Simulation summary

1. tetragonal ZnCu₂I₄ (I4̄2m): GFN1-xTB (tight binding) average electron effective mass 0.42 m_0
2. stannite Cu2HgGeTe4 (I-42m): HISS (remark: doubtful) average electron effective mass 0.16 m_0
3. orthorhombic Bi₂MgBa₂ (Cmc2₁): DFT-PBEsol average electron effective mass 0.09 m_0
4. rhombohedral CsGeF₃ (R3c): DFT-r2SCAN average electron effective mass 0.81 m_0
5. rhombohedral AlBiF₆ (R3̄): vdW-DF3-opt2 (remark: doubtful: it relaxed to a cell whose proportions differ from the given one's by over 8%) average electron effective mass 0.94 m_0
6. HfGeO4 (I-4m2): revTPSS average electron effective mass 0.49 m_0
7. tetragonal Al₃AgP₂Se₂ (P4̄m2): r²SCAN+D3(BJ) average electron effective mass 0.40 m_0
8. trigonal SnB₂O₃H₂ (P31m): rVV10 average electron effective mass 1.28 m_0
9. Mg2CdZn2S5 (R3m): DFT-r2SCAN average electron effective mass 0.22 m_0
10. Ba2PdPtH8 (C2/m): vdW-DF-cx average electron effective mass 0.33 m_0
11. NaCuC2 (P4/mmm): DFT (LDA) average electron effective mass 0.34 m_0
12. Li2AlGaI8 (C2): PBEsol+D3(BJ) (remark: doubtful) average electron effective mass 2.46 m_0
13. monoclinic Sn₂Ti₂O₇ (C2/m): TM average electron effective mass 0.23 m_0
14. hexagonal BeNaP (P6̄m2): HLE17 average electron effective mass 0.44 m_0
15. tetragonal KCsH₂I₄ (I422): DFT-r2SCAN average electron effective mass 0.72 m_0
16. triclinic PtPdS₄Cl₄ (P1̄): HSE06+D3(BJ) (remark: doubtful) average electron effective mass 0.25 m_0
17. triclinic HgCuNaSiSSe₃ (P1): TASK average electron effective mass 0.21 m_0
18. tetragonal InZn₂AgSe₄ (I4̄2m): AM05 average electron effective mass 0.06 m_0
19. monoclinic Hg₂MgS₃ (Cc): DFT-PBEsol average electron effective mass 0.09 m_0
20. triclinic In₂Na₂SiGe₃O₁₂ (P1): DFT (LDA) average electron effective mass 0.34 m_0
21. In2GaAs2P (Cm): DFT-HSE06 average electron effective mass 0.05 m_0
22. tetragonal GeSiS₄ (I4̄): optB88-vdW (remark: doubtful: it relaxed to a cell whose proportions differ from the given one's by over 8%) average electron effective mass 0.59 m_0
23. KH2I (Pmmn): PBEsol+D3(BJ) average electron effective mass 0.43 m_0
24. tetragonal InLuOSe₂ (P4/nmm): DFT-PBEsol average electron effective mass 0.12 m_0